First-principles data

Formula  Space group  System  Functional  Remark  Result
ordered W₀.₇₅Mo₀.₂₅S₀.₅Se₁.₅  No. 156  uniaxial [1-100] strain of -2%  PET-OMAD-S+D3(BJ) (machine-learned potential)  -  total energy per atom referenced to zero strain 4.861 meV/atom; uniaxial stress (+ tensile, − compressive) -4.298 GPa
TaMo₃S₅Se₃  No. 156  (0001) plane strained biaxially by +3%, remaining dimensions unchanged  PET-OMat-S+D3(BJ) (machine-learned potential)  -  total energy per atom referenced to zero strain 25.36 meV/atom; average in-plane stress (tensile positive) 6.918 GPa
PdPtCo₂O₄  No. 12  (100) in-plane biaxial strain of +1.5%  PBEsol  doubtful  total energy per atom referenced to zero strain 5.301 meV/atom
ordered Ba₀.₅Sr₀.₅RuO₃  No. 44  (001) in-plane biaxial strain of +1.6%  MACE-MPA-0 (machine-learned potential)  -  total energy per atom referenced to zero strain 4.743 meV/atom; average in-plane stress (tensile positive) 3.587 GPa
wurtzite zinc(II) sulfide  -  (0001) plane strained biaxially by +2%, remaining dimensions unchanged  PET-MAD-S 1.6 (machine-learned potential)  -  total energy per atom referenced to zero strain 8.394 meV/atom; average in-plane stress (tensile positive) 3.292 GPa
ordered Mo₀.₅W₀.₅AlN₂  No. 156  +1.5% strain along the [0001] axis, no transverse cell relaxation  SevenNet-0 (machine-learned potential)  -  total energy per atom referenced to zero strain 3.001 meV/atom; uniaxial stress (+ tensile, − compressive) 5.499 GPa
MoN  P63/mmc  +0.8% uniaxial strain along [11-20]  SevenNet-0 (machine-learned potential)  -  total energy per atom referenced to zero strain 0.463 meV/atom; uniaxial stress (+ tensile, − compressive) 1.782 GPa
ZrSi₂O₆  No. 21  (001) in-plane biaxial strain of +3.6%  SevenNet-0+D3(BJ) (machine-learned potential)  -  total energy per atom referenced to zero strain 13.06 meV/atom; average in-plane stress (tensile positive) 3.367 GPa
Mg2SnBr6  -  sheet, +1.6% biaxial strain in its plane  PBEsol  -  total energy per atom referenced to zero strain 2.209 meV/atom; average in-plane stress σ_2D (+ tensile, − compressive) 0.540 N/m
TiSiC₂  No. 160  uniaxial [0001] strain of +0.8%  PBEsol  -  total energy per atom referenced to zero strain 0.750 meV/atom; uniaxial stress (+ tensile, − compressive) 2.611 GPa
ordered Ge₀.₇₅Si₀.₂₅  No. 160  (0001) in-plane biaxial strain of -0.75%  LDA  -  total energy per atom referenced to zero strain 1.482 meV/atom; average in-plane stress (tensile positive) -1.514 GPa
RuSTe  No. 8  (001) in-plane biaxial strain of +1%  SevenNet-l3i5 (machine-learned potential)  -  total energy per atom referenced to zero strain 1.328 meV/atom; average in-plane stress (tensile positive) 1.049 GPa
NbMo₃  No. 65  +2% strain along the [010] axis, no transverse cell relaxation  PET-OMat-S (machine-learned potential)  -  total energy per atom referenced to zero strain 6.713 meV/atom; uniaxial stress (+ tensile, − compressive) 6.420 GPa
Mo4S4Se3Te  P3m1  +2.25% biaxial strain in the (0001) plane, other dimensions held  PBE+D3(BJ)  -  total energy per atom referenced to zero strain 13.14 meV/atom; average in-plane stress (tensile positive) 4.953 GPa
LiCuBr2  -  sheet, -0.5% uniaxial strain in its plane, at right angles to a shortest lattice vector  MACE-MPA-0 (machine-learned potential)  -  total energy per atom referenced to zero strain 0.061 meV/atom; uniaxial stress (tension positive) -0.086 N/m
Ru₃AuAlB₇  No. 6  (001) plane strained biaxially by +2%, remaining dimensions unchanged  PBEsol  doubtful  total energy per atom referenced to zero strain 13.69 meV/atom